Computed values

crystal	system	theory	remark	result
gallium zinc oxide (amorphous, 1 Ga per 1 Zn)	O atom (bonded to 1 Ga and 3 Zn; 3.69 Å from the defect) at interstitial H (charge +1; as a hydroxyl; nearest metals Zn at 2.4 Å, Zn at 2.4 Å, Zn at 2.6 Å, Ga at 2.7 Å and Zn at 2.7 Å)	DFT (r2SCAN)	such values missed their lab check; a learned potential made the glass; includes a lasting rearrangement of the glass	¹⁷O NMR quadrupolar coupling parameter C_Q -3.23 MHz; η (EFG) 0.64
amorphous In-Ga oxide (In:Ga = 1:5)	O atom (bonded to 3 Ga; 3.19 Å from the defect) at an O vacancy (charge 0; the missing O was bonded to 3 Ga; nearest metals Ga at 1.5 Å, Ga at 1.7 Å, Ga at 1.9 Å, Ga at 3.6 Å and Ga at 3.6 Å)	LAK on r²SCAN geometries	such values missed their lab check; a learned potential made the glass	¹⁷O NMR quadrupolar coupling parameter C_Q 5.70 MHz
indium zinc oxide (amorphous, 1 In per 2 Zn)	O atom (bonded to 2 In and 2 Zn; 3.94 Å from the defect) (the higher in coupling of 2 such) at an O vacancy holding two H (charge +2; as one H on metal and a hydroxyl; the missing O was bonded to 2 In and 2 Zn; nearest metals In at 2.1 Å, Zn at 2.1 Å, Zn at 2.4 Å, In at 2.8 Å and Zn at 3.0 Å)	LAK on r²SCAN geometries	such values missed their lab check; a learned potential made the glass	¹⁷O NMR quadrupolar coupling parameter C_Q 1.54 MHz
gallium zinc oxide (amorphous, 5 Ga per 1 Zn)	O atom (bonded to 3 Ga; to 4 Ga without the defect; 2.77 Å from the defect) at an O vacancy (charge +2; the missing O was bonded to 3 Ga; nearest metals Ga at 2.6 Å, Ga at 2.7 Å, Ga at 2.8 Å, Ga at 3.0 Å and Ga at 3.4 Å)	DFT (r2SCAN)	such values missed their lab check; a learned potential made the glass	¹⁷O NMR quadrupolar coupling parameter C_Q 4.36 MHz; η (EFG) 0.33
amorphous Ga-Zn oxide (Ga:Zn = 2:1)	O atom (bonded to 2 Ga and 1 Zn at 1.81 to 1.95 Å) (the lower in coupling of 2 such), defect-free, quenched sample 7	r²SCAN with semicore states	such values missed their lab check; a learned potential made the glass	¹⁷O NMR quadrupolar coupling parameter C_Q 4.74 MHz
amorphous InGaZnO4 cooled from the melt at 3 K/ps	O atom (bonded to 2 In and 2 Zn; 3.27 Å from the defect) at an O vacancy holding one H (charge +1; as H on metal; the missing O was bonded to 1 In, 1 Ga and 1 Zn; nearest metals Zn at 1.8 Å, In at 2.0 Å, Ga at 2.5 Å, Ga at 3.3 Å and In at 3.7 Å)	DFT (r2SCAN)	such values missed their lab check; a learned potential made the glass	¹⁷O NMR quadrupolar coupling parameter C_Q 3.93 MHz; η (EFG) 0.38
In-Ga-Zn oxide (amorphous, 2:1:3 metal atomic ratio)	O atom (bonded to 1 Ga and 3 Zn; to 1 Ga and 2 Zn without the defect; 2.42 Å from the defect) at interstitial H (charge -1; as H on metal; nearest metals Ga at 1.6 Å, In at 1.9 Å, Zn at 2.7 Å, Zn at 3.0 Å and Ga at 3.2 Å)	HSE06 on r²SCAN geometries	such values missed their lab check; a learned potential made the glass; usually not the lowest form at this charge	¹⁷O NMR quadrupolar coupling parameter C_Q 1.66 MHz
In-Ga-Zn oxide (amorphous, 1:4:1 metal atomic ratio)	O atom (bonded to 2 Ga and 1 Zn; 2.83 Å from the defect) at an O vacancy (charge 0; the missing O was bonded to 2 Ga and 1 Zn; nearest metals Ga at 1.5 Å, Ga at 1.6 Å, Zn at 2.2 Å, Zn at 3.6 Å and Zn at 3.6 Å)	LAK on r²SCAN geometries	such values missed their lab check; a learned potential made the glass	¹⁷O NMR quadrupolar coupling parameter C_Q 4.23 MHz
amorphous In-Ga-Zn oxide (In:Ga:Zn = 5:1:6)	O atom (bonded to 2 In and 2 Zn; 3.34 Å from the defect) at an O vacancy (charge +2; the missing O was bonded to 1 In, 1 Ga and 2 Zn; nearest metals Zn at 1.9 Å, Zn at 2.2 Å, Ga at 2.4 Å, In at 2.6 Å and Zn at 3.1 Å)	LAK on r²SCAN geometries	such values missed their lab check; a learned potential made the glass; the sign means little, as η is near 1	¹⁷O NMR quadrupolar coupling parameter C_Q 3.19 MHz
non-crystalline Ga2O3	O atom (bonded to 3 Ga; 3.56 Å from the defect) at interstitial H (charge +1; as a hydroxyl; nearest metals Ga at 2.5 Å, Ga at 2.5 Å, Ga at 2.6 Å, Ga at 2.8 Å and Ga at 2.8 Å)	HSE06 on r²SCAN geometries	such values missed their lab check; a learned potential made the glass	¹⁷O NMR quadrupolar coupling parameter C_Q 5.57 MHz
In-Ga-Zn oxide (amorphous, 3:1:2 metal atomic ratio)	O atom (bonded to 2 In, 1 Ga and 1 Zn; 2.75 Å from the defect) at interstitial H (charge -1; as H on metal; nearest metals In at 1.8 Å, Zn at 2.0 Å, Ga at 2.7 Å, In at 2.8 Å and Zn at 2.9 Å)	HSE06 on r²SCAN geometries	such values missed their lab check; a learned potential made the glass; usually not the lowest form at this charge; includes a lasting rearrangement of the glass; the sign means little, as η is near 1	¹⁷O NMR quadrupolar coupling parameter C_Q -2.41 MHz
In-Ga-Zn oxide (amorphous, 1:1:2 metal atomic ratio)	O atom (bonded to 2 In, 1 Ga and 1 Zn at 1.91 to 2.17 Å), quenched structure 7, no defects	LAK on r²SCAN geometries	such values missed their lab check; a learned potential made the glass	¹⁷O NMR quadrupolar coupling parameter C_Q -0.92 MHz